{"formula": "PbGe₉Si₂", "sg": "P3m1", "xc": "DFT-HSE06", "calculated band-gap energy [eV]": 0.00}
{"formula": "SnIn₂MgO₆", "sg": "R3", "case": "uniaxially strained by -0.5% along [1-100]", "xc": "r²SCAN+D3(BJ)", "calculated band-gap energy [eV]": 2.51}
{"formula": "In₃Hg₃As₂PSe₃", "sg": "Cm", "xc": "DFT-HSE06", "calculated band-gap energy [eV]": 0.37}
{"formula": "Li2PbGeS4", "sg": "I-42m", "case": "-2.4% uniaxial strain along [001]", "xc": "PBEsol+SOC", "calculated band-gap energy [eV]": 1.51, "expt.": "unstrained Li2PbGeS4 (tetragonal, I-42m): band gap = 2.41 eV"}